AuCd$_4$ (space group #164) by r2SCAN => ρ 10.36 g/cm^3, energy relative to the most stable decomposition products 102 meV/atom, cohesive energy (E$_{coh}$) 1.57 eV per atom, DOS(E$_F$) 0.27 per eV per atom
Fe2CrVO6 (space group R3) by r2SCAN => ρ 5.22 g/cm^3, energy relative to the most stable decomposition products 7 meV/atom, cohesive energy (E$_{coh}$) 5.58 eV per atom
NiPt6Be (space group Fm-3m) by r2SCAN => ρ 18.26 g/cm^3, energy relative to the most stable decomposition products 89 meV/atom, cohesive energy (E$_{coh}$) 5.50 eV per atom, DOS(E$_F$) 0.97 per eV per atom
chalcopyrite copper thiogallate by r2SCAN => ρ 4.40 g/cm^3, energy relative to the most stable decomposition products -68 meV/atom; vs experiment: density = 4.38 g/cm³ (chalcopyrite, 298 K)
CuNiO$_2$ (space group #12) by r2SCAN => ρ 6.72 g/cm^3, energy relative to the most stable decomposition products 21 meV/atom, cohesive energy (E$_{coh}$) 4.51 eV per atom
iron trialuminide (space group #194) by r2SCAN => ρ 4.04 g/cm^3, energy relative to the most stable decomposition products 27 meV/atom, cohesive energy (E$_{coh}$) 4.06 eV per atom, DOS(E$_F$) 0.34 per eV per atom; vs experiment: FeAl3 (monoclinic, C2/m): density = 3.95 g/cm³
HoNiSi (space group #62) by PBE => ρ 8.25 g/cm^3, energy relative to the most stable decomposition products -41 meV/atom, DOS(E$_F$) 0.60 per eV per atom
BaMgSnS4 (space group I-4) by PBE => ρ 3.37 g/cm^3, cohesive energy (E$_{coh}$) 3.90 eV per atom